DFT results

the gas-phase reaction Rh(acnac)3 + H2 → RhH(acnac)2 + Hacnac, acnac: 4-methylamino-3-penten-2-onato; ωB97M-V//PBE0-D3(BJ) (remark: not checked against measurements); ΔG (500 K, 1 bar) 10 kJ mol⁻¹; ΔG (700 K, 1 bar) -10 kJ mol⁻¹